Calculated properties

| Crystal | Space group | Case | Theory | Result |
|---|---|---|---|---|
| Pb16Sn8S19BrSe4 | Cm | - | rVV10 | unit-cell parameter a 12.18 Å; b-axis lattice constant 17.09 Å; unit-cell parameter c 12.80 Å |
| La2Sb | P4/nmm | (101) surface, 8.2 Å film | DFT-LDA | electron work function 2.57 eV |